First-principles data

According to DFT-PBEsol, the band of the Si-Si stretch of SiH bonded to two Cl and Si (mixed with the symmetric Si-Cl stretch of Cl bonded to Si; motion of the slab's own bonds; one mode per cell) at the reacting site after the step SiH2Cl2(g) → SiHCl2* + H* (at the two atoms of one dimer (bare Si and bare Si)) on clean (2 × 1) Si(001) surface (A_cell = 2.4 nm²) (remark: the product may have lower forms) has a mean internuclear distance r of the bonds taking part in the stretch of 2.329 Å. According to rev-vdW-DF2, the band of the antisymmetric Si-O stretch of O bonded to Ga and Si (mixed with the Ga-O stretch of O bonded to Ga and Si; one mode per cell) at the reacting site after the step O-H* + O-SiH3* → (O)2SiH2* + H2 (earlier: SiH3(NiPr2) binds at O-H and loses NiPr2 as HNiPr2) on amorphous InGaZnO4 surface model (OH coverage = 6.9 nm⁻²) (A_cell = 1.2 nm²) (remark: one small patch, and a learned potential made the glass; the product may have lower forms) has a mean internuclear distance r of the bonds taking part in the stretch of 1.646 Å. According to r²SCAN+rVV10, the band of the Si-O stretch of OH bonded to Si (mixed with the motion of the slab's own bonds; bend of CH bonded to two C and Ir; one mode per cell) at the reacting site after the step O-H* + Ir(MeCp)(chd) → O-Ir(chd)* + MeCpH (chd = 1,3-cyclohexadiene) on α-cristobalite SiO2(101) surface with 4.9 single silanol groups per nm² (A_cell = 1.6 nm²) (remark: the product may have lower forms) has a mean internuclear distance r of the bonds taking part in the stretch of 1.617 Å, an interatomic force constant along the bond axis, from the Cartesian Hessian of 28.6 eV/Å² and a contrib. of named motion to band of 50 %. At the rev-vdW-DF2 level, the band of the Si-N stretch of NH2 bonded to Hf and Si (one mode per cell) at the reacting site before the step N-Hf(NH2)(NMe2)2* + NH3 → N-Hf(NH2)2(NMe2)* + HNMe2 (earlier: Hf(NMe2)4 binds at N-H and loses NMe2 as HNMe2, then NH3 replaces the grafted group's NMe2 with NH2, releasing HNMe2) on β-Si3N4(0001) covered with NH2 (6.0 nm⁻²) and NH (6.0 nm⁻²) (A_cell = 1.5 nm²) shows a mean internuclear distance r of the bonds taking part in the stretch of 1.772 Å. At the r²SCAN+rVV10 level, the band of the antisymmetric Ru-C stretch of CH bonded to two C and Ru (mixed with the symmetric Ir-C stretch of CH bonded to two C and Ir; skeletal bend at CH bonded to two C and Ru; 2 modes per cell) at the reacting site after the step RuCp2 → Ru(C5H5)* + C5H5* on iridium(111) carrying a quarter monolayer of oxygen in fcc hollows, (2×2) (A_cell = 1.0 nm²) (remark: the product may have lower forms) shows a mean internuclear distance r of the bonds taking part in the stretch of 2.192 Å, an interatomic force constant along the bond axis, from the Cartesian Hessian of 5.4 eV/Å² and a contrib. of named motion to band of 35 %. According to r²SCAN+rVV10, the band of the symmetric C-H stretch of CH2 bonded to C and Si (one mode per cell) at the reacting site after the step O-H* + Si(nPr)Cl3 → O-Si(nPr)Cl2* + HCl on hydroxyl-covered (0001) face of alpha-Al2O3 with 15.3 bridged OH groups/nm² (A_cell = 1.4 nm²) (remark: the product may have lower forms) has a mean internuclear distance r of the bonds taking part in the stretch of 1.097 Å and an interatomic force constant along the bond axis, from the Cartesian Hessian of 29.1 eV/Å². According to r²SCAN+rVV10, the band of the antisymmetric Hf-O stretch of O bonded to four Hf (one mode per cell) at the reacting site before the step O-H* + O-Hf(OH)3* → (O)2Hf(OH)2* + H2O (earlier: HfCl4 binds at O-H and loses Cl as HCl, then H2O replaces the grafted group's Cl with OH, releasing HCl (three times)) on hydroxylated m-HfO2(-111) (2.3 terminal OH and 2.3 μ-OH per nm²) (A_cell = 1.3 nm²) has a mean internuclear distance r of the bonds taking part in the stretch of 2.216 Å and an interatomic force constant along the bond axis, from the Cartesian Hessian of 1.7 eV/Å².